Crystal  Symmetry  Method  Remark  Energy of formation [eV per atom]
TaCo2 intermetallic  No. 139  HSE06  -  -0.3
V3MnIr4 intermetallic  No. 65  optPBE-vdW  doubtful: it includes the strain energy of another functional's geometry  -0.5